When In substituting for Ru in SrRu2O6 in P-31m (16.7% In) is calculated with LDA (remark: doubtful: the moment doesn't fit the electron count, so bands are partly filled on this k-mesh), the net spin magnetic moment per cell is 0.561 Bohr magnetons and the maximum spin magnetic moment on a single atom is 0.226 Bohr magnetons.
When a substitutional bismuth impurity at the selenium site in ZnMgSeTe in R3m (1 in 16) is calculated with r2SCAN+D3(BJ)-ATM, the net spin magnetic moment per cell is 1 Bohr magnetons and the maximum spin magnetic moment on a single atom is 0.270 Bohr magnetons.
We ran optB88-vdW on a substitutional calcium impurity at the silver site in silver tetracyanoborate in P-43m (1 in 4) and found that its net spin magnetic moment per cell is 0.999 Bohr magnetons and its maximum spin magnetic moment on a single atom is 0.132 Bohr magnetons.
When a substitutional sodium impurity at the magnesium site (site 2 of 2) in MgBiO₃ (magnesium bismuth oxide) in R3 (1 in 8) is calculated with r²SCAN, the net spin magnetic moment per cell is 1 Bohr magnetons and the maximum spin magnetic moment on a single atom is 0.179 Bohr magnetons.
We ran GGA-PBEsol on a substitutional fluorine impurity at the oxygen site (site 1 of 3) in MnZn₂O₃ (manganese zinc oxide) in Cc (1 in 18) (remark: doubtful: it relaxed to a cell whose proportions differ from the given one's by over 8%) and found that its net spin magnetic moment per cell is 0.033 Bohr magnetons and its maximum spin magnetic moment on a single atom is 3.904 Bohr magnetons.
We ran HSE06 on a substitutional scandium impurity at the copper site in cubic copper nitride (1 in 24) (remark: doubtful) and found that its net spin magnetic moment per cell is 0.249 Bohr magnetons and its maximum spin magnetic moment on a single atom is 0.014 Bohr magnetons.
We ran HLE16 on a neutral barium vacancy (next to 9 O) in CrBa₂O₃F in P4/nmm (28-atom cell) and found that its net spin magnetic moment per cell is 10.01 Bohr magnetons and its maximum spin magnetic moment on a single atom is 3.229 Bohr magnetons.
When a substitutional antimony impurity at the titanium site in cesium hexafluorotitanate in Fm-3m (1 in 4) is calculated with r²SCAN, the net spin magnetic moment per cell is 1 Bohr magnetons and the maximum spin magnetic moment on a single atom is 0.225 Bohr magnetons.